Computed values

Task: estimate the r2SCAN+rVV10 result for Al₄Zr₂C₅ (aluminum zirconium carbide) (#166).
Answer: density of electronic states g(E) within roughly 0.4 eV on either side of the Fermi level 0.152 states/eV per atom

Task: estimate the TM result for intermetallic TiNbRu₂ (#123).
Answer: density of electronic states g(E) within roughly 0.4 eV on either side of the Fermi level 0.782 states/eV per atom

Task: estimate the r2SCAN+SOC result for neutral interstitial C in As1 Ge5 La8 (#82) (periodic cell with 28 atoms).
Answer: density of electronic states g(E) within roughly 0.4 eV on either side of the Fermi level 0.549 states/eV per atom

Q: What does vdW-DF-cx give for Ge4 Ir1 Ni4 Pd1 Si2 (#107)?
A: The density of electronic states g(E) within roughly 0.4 eV on either side of the Fermi level is 0.488 states/eV per atom and the mixing energy relative to PdNi₂Ge₂Si and IrNi₂Ge₂Si in the P4mm structure is -3.803 meV per atom.

Task: estimate the DFT-r2SCAN result for Sb on the Se site (site 1 of 2) in manganese selenide (#166) (1 out of 12) (remark: not the ground state).
Answer: density of electronic states g(E) within roughly 0.4 eV on either side of the Fermi level 0.399 states/eV per atom, spin polarization near the Fermi level 3.18 %, M_tot per cell 54.55 Bohr magnetons and largest local spin magnetic moment μ_spin 4.301 Bohr magnetons

Task: estimate the DFT-HSE06 result for a neutral Y vacancy in Y3Au2Ag3 (P31m) (24-atom cell).
Answer: density of electronic states g(E) within roughly 0.4 eV on either side of the Fermi level 0.522 states/eV per atom

Task: estimate the GAM result for As on the N site (site 1 of 6) in C1 N6 Nb4 Ta3 (#156) (x_As = 4.17%).
Answer: density of electronic states g(E) within roughly 0.4 eV on either side of the Fermi level 0.274 states/eV per atom

Task: estimate the DFT-PBEsol result for Zr on the Sc site in Sc₄TiN₄ (scandium titanium nitride) (#87) (1 out of 16).
Answer: density of electronic states g(E) within roughly 0.4 eV on either side of the Fermi level 0.415 states/eV per atom

Task: estimate the DFT-PBEsol result for a neutral N interstitial in Sc4AuSeS2 (P2/m) (32-atom cell).
Answer: density of electronic states g(E) within roughly 0.4 eV on either side of the Fermi level 0.524 states/eV per atom

Task: estimate the vdW-DF-cx result for S on the Se site (next to 4 Ag and 2 Bi) in Ag₃BiSe₄ (silver bismuth selenide) (#12) (1 out of 16).
Answer: density of electronic states g(E) within roughly 0.4 eV on either side of the Fermi level 0.404 states/eV per atom

Q: What does DFT-PBEsol give for Au substituting for Ni in Cr3Ni (Pm-3n) (1 in 8)?
A: The density of electronic states g(E) within roughly 0.4 eV on either side of the Fermi level is 1.342 states/eV per atom.

Q: What does DFT (LDA) give for Ti₁₀ZnSb₅ (titanium zinc antimonide) (#5) (remark: doubtful: the average over energy may be far from the value at the Fermi level itself, and can even change the other way)?
A: The density of electronic states g(E) within roughly 0.4 eV on either side of the Fermi level is 0.976 states/eV per atom.

Q: What does DFT-PBEsol give for intermetallic RuRh₅Pd₂ (#139)?
A: The density of electronic states g(E) within roughly 0.4 eV on either side of the Fermi level is 1.278 states/eV per atom.

Task: estimate the DFT-r2SCAN result for a neutral O vacancy in Mg2FeO4 (I41/amd) (28-atom cell).
Answer: density of electronic states g(E) within roughly 0.4 eV on either side of the Fermi level 0.277 states/eV per atom, spin polarization near the Fermi level 99.95 %, M_tot per cell 18 Bohr magnetons and largest local spin magnetic moment μ_spin 3.729 Bohr magnetons

Task: estimate the DFT-PBEsol result for cubic Laves phase NbCo₂.
Answer: density of electronic states g(E) within roughly 0.4 eV on either side of the Fermi level 1.524 states/eV per atom

Q: What does DFT-HSE06 give for a neutral vacant Zr site (3-fold site) in Zr₅S₂ (zirconium sulfide) (#2) (periodic cell with 28 atoms)?
A: The density of electronic states g(E) within roughly 0.4 eV on either side of the Fermi level is 0.550 states/eV per atom.

Q: What does DFT (LDA) give for LaYBi2 (R-3m)?
A: The density of electronic states g(E) within roughly 0.4 eV on either side of the Fermi level is 0.195 states/eV per atom.

Task: estimate the v2-sregTM result for a neutral vacant Ti site (next to 8 Al, 1 Ta and 3 Ti) in intermetallic Ti₅TaAl₆ (#65) (periodic cell with 36 atoms).
Answer: density of electronic states g(E) within roughly 0.4 eV on either side of the Fermi level 0.799 states/eV per atom

Q: What does DFT-r2SCAN give for In substituting for Sn (site 6 of 7) in Sn7Ge2Si5 (Imm2) (1 in 14)?
A: The density of electronic states g(E) within roughly 0.4 eV on either side of the Fermi level is 0.114 states/eV per atom.

Task: estimate the DFT-r2SCAN result for Ni substituting for Pd in PdCuAl2 (Fm-3m) (1 in 8).
Answer: density of electronic states g(E) within roughly 0.4 eV on either side of the Fermi level 0.197 states/eV per atom

Task: estimate the DFT-PBEsol result for a neutral vacant Zn site (site 2 of 4) in intermetallic IrCoZn₆ (#25) (periodic cell with 32 atoms).
Answer: density of electronic states g(E) within roughly 0.4 eV on either side of the Fermi level 0.430 states/eV per atom

Q: What does DFT-r2SCAN give for HfWO₄ (hafnium tungsten oxide) (#129)?
A: The density of electronic states g(E) within roughly 0.4 eV on either side of the Fermi level is 0.685 states/eV per atom.

Q: What does optPBE-vdW give for Zr on the Y site in intermetallic Y₂Fe₃Al (#166) (1 out of 8)?
A: The density of electronic states g(E) within roughly 0.4 eV on either side of the Fermi level is 0.952 states/eV per atom, the spin polarization near the Fermi level is -18.76 %, the M_tot per cell is 14 Bohr magnetons and the largest local spin magnetic moment μ_spin is 1.520 Bohr magnetons.

Q: What does DFT (LDA) give for Cr on the Ti site in TiAlN (titanium aluminum nitride) (#119) (1 out of 10)?
A: The density of electronic states g(E) within roughly 0.4 eV on either side of the Fermi level is 0.576 states/eV per atom, the M_tot per cell is 0.000 Bohr magnetons and the largest local spin magnetic moment μ_spin is 0.000 Bohr magnetons.

Task: estimate the DFT-HSE06 result for MgTaN₂ (magnesium tantalum nitride) (#141).
Answer: density of electronic states g(E) within roughly 0.4 eV on either side of the Fermi level 0.154 states/eV per atom

Q: What does HISS give for Pd substituting for Zr in ZrB2 (P-3m1) (1 in 18)?
A: The density of electronic states g(E) within roughly 0.4 eV on either side of the Fermi level is 0.125 states/eV per atom.

Task: estimate the DFT-HSE06 result for Ni12P5 (P-1).
Answer: density of electronic states g(E) within roughly 0.4 eV on either side of the Fermi level 0.368 states/eV per atom

Task: estimate the DFT-r2SCAN result for a neutral vacant Ta site in intermetallic YTa₂Ni₉ (#166) (periodic cell with 36 atoms).
Answer: density of electronic states g(E) within roughly 0.4 eV on either side of the Fermi level 1.016 states/eV per atom

Q: What does AM05 give for Sb on the Nb site (5-fold site) in BaNb₄O₆ (barium niobium oxide) (#65) (1 out of 12)?
A: The density of electronic states g(E) within roughly 0.4 eV on either side of the Fermi level is 0.271 states/eV per atom.

Q: What does DFT-PBEsol give for a neutral Pd antisite on the In site in intermetallic CrPd₆In (#123) (periodic cell with 32 atoms)?
A: The density of electronic states g(E) within roughly 0.4 eV on either side of the Fermi level is 1.042 states/eV per atom, the M_tot per cell is 0.000 Bohr magnetons and the largest local spin magnetic moment μ_spin is 2.848 Bohr magnetons.

Task: estimate the DFT (LDA) result for La1 O2 Te2 Y1 (#41).
Answer: density of electronic states g(E) within roughly 0.4 eV on either side of the Fermi level 0.225 states/eV per atom

Q: What does HSEsol give for intermetallic W₂RuNi (#123)?
A: The density of electronic states g(E) within roughly 0.4 eV on either side of the Fermi level is 0.426 states/eV per atom.